SiHI2* → SiI2* + H* on the Si-terminated NiSi2(111) surface by rev-vdW-DF2 (remark: a reactant or product has no intact minimum) -> Si-H distance in the transition state (breaking bond) 1.99 Å, magnitude of the transition state's imaginary frequency (rigid slab) 321 cm-1, net Bader charge on the adsorbate in the transition state -0.52 e, zero-point correction to the forward barrier -0.10 eV
dissociation of adsorbed SiHF2 into adsorbed SiF2 and an adsorbed H atom on Si-terminated MnP-type RhSi(011) (axes b < a < c) by rev-vdW-DF2 -> Si-H distance in the transition state (breaking bond) 2.40 Å, magnitude of the transition state's imaginary frequency (rigid slab) 338 cm-1, net Bader charge on the adsorbate in the transition state 0.29 e, zero-point correction to the forward barrier -0.07 eV
the reaction SiH4* + Br* → SiH3* + HBr* on Si-terminated tetragonal MoSi2(112) by rev-vdW-DF2 -> Si-H distance in the transition state (breaking bond) 1.78 Å, H-Br distance in the transition state (forming bond) 1.82 Å, magnitude of the transition state's imaginary frequency (rigid slab) 623 cm-1, net Bader charge on the adsorbate in the transition state -0.33 e, zero-point correction to the forward barrier -0.09 eV
SiH2F2* → SiHF2* + H* on the Si-terminated NbSi2(10-12) surface by rev-vdW-DF2 -> Si-H distance in the transition state (breaking bond) 2.02 Å, magnitude of the transition state's imaginary frequency (rigid slab) 563 cm-1, net Bader charge on the adsorbate in the transition state -0.73 e, zero-point correction to the forward barrier -0.07 eV
reaction SiHI* → SiI* + H* on Si-terminated ZrSi2(021) (axes c < a < b) by rev-vdW-DF2 -> Si-H distance in the transition state (breaking bond) 2.02 Å, magnitude of the transition state's imaginary frequency (rigid slab) 757 cm-1, net Bader charge on the adsorbate in the transition state -0.57 e, zero-point correction to the forward barrier -0.08 eV
the reaction SiH2N(C(CH3)(NCH(CH3)2))(CH(CH3)2)* → SiHN(C(CH3)(NCH(CH3)2))(CH(CH3)2)* + H* on Ni/Si-terminated NiSi(010) (axes b < a < c) by rev-vdW-DF2 -> Si-H distance in the transition state (breaking bond) 2.17 Å, magnitude of the transition state's imaginary frequency (rigid slab) 511 cm-1, net Bader charge on the adsorbate in the transition state -1.02 e, zero-point correction to the forward barrier -0.07 eV
SiHN(CH3)2* → SiN(CH3)2* + H* on the Si-terminated CoSi2(111) surface by rev-vdW-DF2 -> Si-H distance in the transition state (breaking bond) 2.28 Å, magnitude of the transition state's imaginary frequency (rigid slab) 220 cm-1, net Bader charge on the adsorbate in the transition state -0.64 e, zero-point correction to the forward barrier -0.08 eV
*SiHF → *SiF + *H over Rh(211) by rev-vdW-DF2 -> Si-H distance in the transition state (breaking bond) 2.05 Å, magnitude of the transition state's imaginary frequency (rigid slab) 576 cm-1, net Bader charge on the adsorbate in the transition state 0.51 e, zero-point correction to the forward barrier 0.02 eV